crystal; symmetry; system; theory; remark; result
tetragonal FeRh5Ga4 intermetallic; P4/mmm; -; r²SCAN; -; net magnetization 0.00 μB per atom
monoclinic HfTi4Ir intermetallic; C2/m; -; r²SCAN; -; "abs(C_Q) for Ir 140 MHz; highest Ir NQR frequency 74.4 MHz"
monoclinic C4H5LiO2; C2/c; p-type carriers; HSE06 + spin-orbit coupling; -; absolute Seebeck coefficient S(T = 300 K) at doping level N = 1e+21 cm⁻³ 64 μV/K
amorphous silica–CaIn interface; -; -; r²SCAN; a learned potential made the glass; unrelaxed W_sep 1.718 J/m2
Sc2Fe; C2/m; -; r2SCAN + spin-orbit coupling; -; "local orbital moment on Fe with [0.62 0 1] as the spin quantisation axis 0.045 μB; μ_orb of Fe (spins ∥ b) 0.045 μB"
tetragonal rhodium tin iridium oxide RhSnIrO6; P42nm; -; r²SCAN; -; "abs(C_Q) for Ir 315 MHz; highest Ir NQR frequency 176 MHz"
tetragonal HfMnRh6 intermetallic; P4/mmm; -; r2SCAN + spin-orbit coupling; -; "Mn orbital moment for magnetization along the c axis 0.024 μB; orbital moment μ_L of Mn for spins parallel to the a axis 0.023 μB"
gallium(111) grown on CaTa4O11(10-12); -; -; r2SCAN+rVV10; this method failed a lab check: work of separation; interface separation energy 0.98 J/m2
Nb3S4(10-10) deposited on PZT 50/50 (100) [perovskite (110)]; -; -; r2SCAN+rVV10 with HSE06 band edges; this method failed a lab check: a barrier's change between two metals on one substrate; "n-SBH 0.52 eV; p-SBH 2.59 eV"
lanthanum antimonide (100) grown on zinc thioaluminate (100); -; -; r2SCAN+rVV10; -; "shortest interfacial contact distance 2.50 angstrom; interfacial dipole -0.68 eV"
orthorhombic Zr3CoCu2 intermetallic; Cmmm; -; r²SCAN; -; mean spins by Hirshfeld partitioning (Co) 1.43 μB
tetragonal FePd2Pt2 intermetallic; I4/mmm; -; r²SCAN; -; "Pt-site V_zz 5.70 ×10²¹ V/m²; EFG asymmetry parameter η at the Pt site 0.00"
CsHgSbTe3; Cmc21; -; r2SCAN+rVV10; -; "Hg-site V_zz -12.8 ×10²¹ V/m²; EFG asymmetry parameter η at the Hg site 0.53"
rhombohedral manganese indium gallium sulfide MnInGaS4; R3m; -; r2SCAN + spin-orbit coupling; -; "orbital magnetic moment of manganese with spins along [212] 0.005 μB; μ_orb of Mn (spins ∥ b) 0.005 μB"
tetragonal In2GeSe; I-42d; -; r2SCAN+rVV10; -; "rms vibrational amplitude of indium along a single axis at T = 0 K 0.044 angstrom; rms vibrational amplitude of germanium along a single axis at T = 0 K 0.045 angstrom; rms vibrational amplitude of selenium along a single axis at T = 0 K 0.045 angstrom"
tetragonal strontium calcium titanium oxide SrCa2Ti2O7; I4/mmm; -; r²SCAN; -; h⁺ polaron eff. mass 4.0 m0